Calculated properties

wurtzite GaN (P63mc), Al on Ga's site next to Mn on Ga's site, charge 0, spin 2, about Cs symmetry, nucleus: Mn with 4 N at 1.95 to 2.02 Å, part of the defect and with the most spin / HSE06 (remark: not checked against measurements) / quadrupole coupling eQVzz/h of ⁵⁵Mn: -49.9 MHz / field-gradient asymmetry η: 0.84